DFT results

| Compound | Case | Functional | Remark | Coverage-induced change in adsorption energy from the clean surface (positive if weaker) [eV] |
|---|---|---|---|---|
| Mo(cyclo[CCHCHCHCHCH])(C6H6) adsorbed on Mo(110) precovered with 11.4 O per nm² | 1.75 nm² cell | optB88-vdW//rev-vdW-DF2 | the same calculation in rev-vdW-DF2 missed its lab check on clean surfaces; the layer rearranges into a higher form than its reference, and a lower one may exist; the layer has a lower arrangement that the search missed; it binds differently on the clean surface | 1.82 |
| H2 adsorbed on Ru(0001) precovered with 1.9 dmbd per nm² | 1.59 nm² cell, dmbd: 2,3-dimethylbutadiene | optB88-vdW//rev-vdW-DF2 | the same calculation in rev-vdW-DF2 missed its lab check on clean surfaces; an adsorbed state may be short-lived; it may split as it lands; the clean surface's cell may differ in width | 0.14 |
| RhCl(PF3)2 adsorbed on Rh(111) precovered with 12.7 H per nm² | 1.57 nm² cell | RPBE//rev-vdW-DF2 | the same calculation in rev-vdW-DF2 missed its lab check on clean surfaces; it may split as it lands | 0.31 |